Computed values

crystal & symmetry & functional & result \\
\hline
TiBH & P63/mmc & DFT (PBE) & volume per atom 7.9 Å³ per atom \\
NiMn$_{2}$Na$_{3}$P$_{3}$ & #67 & DFT (r2SCAN) & volume per atom 17.5 Å³ per atom \\
Co$_{3}$Li$_{5}$O$_{8}$ & #12 & r2SCAN+U & volume per atom 7.9 Å³ per atom \\
AlNa$_{3}$P$_{2}$ & #72 & LAK & formation enthalpy -0.66 eV/atom \\
AlCu$_{2}$Te$_{2}$I & #119 & r2SCANh & calculated direct band gap 1.78 eV; mass density 5.40 g/cm³; energy above the lowest-energy combination of other phases 24 meV per atom \\
V$_{3}$Mn$_{2}$O$_{8}$ & #148 & DFT (r2SCAN) & mass density 4.43 g/cm³; energy above the lowest-energy combination of other phases 87 meV per atom; atomization energy per atom 5.70 eV/atom \\
Cs2P4S11 & C2 & r2SCAN+rVV10 & net magnetization 0.00 μB per atom \\
cubic Li3Bi & Fm-3m & hybrid DFT (HSE06) & calculated direct band gap 1.63 eV \\
potassium pentafluoroaluminate (K$_{2}$AlF$_{5}$) & #123 & r2SCAN+rVV10 & shear elastic modulus 20 GPa; modulus of elasticity 50 GPa \\
Be$_{4}$Ir$_{3}$NiLa & #123 & DFT (r2SCAN) & mass density 11.31 g/cm³; atomization energy per atom 5.58 eV/atom; DOS(E$_{F}$) 0.24 per eV per atom \\
C$_{4}$H$_{2}$S$_{4}$ & #1 & rev-vdW-DF2 & volume per atom 15.2 Å³ per atom \\
CrEu$_{2}$O$_{4}$ & #139 & r2SCAN+rVV10 & largest atom-resolved magnetic moment 6.34 μ_B; net magnetization 0.00 T; absolute value of the spin polarization at E$_{F}$ 0.0 %; energy of the lowest non-ferromagnetic order relative to the ferromagnetic state -29 meV per magnetic atom \\